[SevenNet-0 (machine-learned potential)] TiFeTe4 (space group P2/m) (remark: doubtful: it includes the strain energy of another functional's geometry): ΔHf = -0.41 eV atom⁻¹
[PET-OMAD-S (machine-learned potential)] ordered Sn0.2Si0.3Ge0.5 (space group R3m, No. 160): ΔHf = 0.07 eV atom⁻¹
[DFT-PBEsol] RuNiSi2 (space group P21): ΔHf = -0.69 eV atom⁻¹
[DFT-PBEsol] titanium(III) phosphide (TiP) (space group P6_3/mmc, No. 194): ΔHf = -1.14 eV atom⁻¹; vs expt.: formation enthalpy -283 kJ/mol (hexagonal, 298 K)
[PBE+D3(BJ)] ordered SnSe1.5S0.5 (space group Cm, No. 8): ΔHf = -0.40 eV atom⁻¹
[DFT-PBE] ZrGe5N8 (space group R-3m, No. 166): ΔHf = -0.20 eV atom⁻¹
[DFT-PBE] magnesium tin nitride (MgSnN2) (space group R3m, No. 160): ΔHf = -0.22 eV atom⁻¹
[DFT-PBEsol] ordered BeCd2Se1.5Te1.5 (space group P3m1, No. 156): ΔHf = -0.39 eV atom⁻¹
[DFT (LDA)] Sn2SiC (space group R3m, No. 160): ΔHf = 0.57 eV atom⁻¹
[DFT (LDA)] GaAlO3 (space group R32, No. 155): ΔHf = -2.78 eV atom⁻¹
[DFT-PBEsol] Ti5C2N3 (space group R-3m, No. 166): ΔHf = -1.55 eV atom⁻¹
[BLYP] GaCuC (space group F-43m, No. 216): ΔHf = 0.81 eV atom⁻¹
[revPBE+D3(BJ)] GaAu4Sb (space group R3, No. 146) (remark: doubtful: it includes the strain energy of another functional's geometry): ΔHf = 0.02 eV atom⁻¹
[SevenNet-l3i5 (machine-learned potential)] vanadium(IV) sulfide (VS2) (space group P-3m1, No. 164) (remark: doubtful: it includes the strain energy of another functional's geometry): ΔHf = -0.82 eV atom⁻¹
[DFT (LDA)] MgGeO2 (space group P4mm, No. 99) (remark: doubtful: it includes the strain energy of another functional's geometry): ΔHf = -1.71 eV atom⁻¹
[DFT-PBE] PbSn2S3 (space group P-3m1, No. 164): ΔHf = -0.46 eV atom⁻¹